Formula; Space group; System; Functional; Remark; Result
Ag(HF)(NO3); P2_12_12_1; (111) surface; r2SCAN meta-GGA; perhaps lowered by a distortion; specific surface energy 0.2 J/m^2
MnCo3Al2; P4/mmm; -; r2SCAN meta-GGA; -; net spin moment 0.0 Bohr magnetons per atom
YMgScZrO6; R3; -; r2SCAN meta-GGA; -; computed bandgap 5.1 eV
CrGe2; I4/mcm; -; r2SCAN meta-GGA; -; computed bandgap 0.0 eV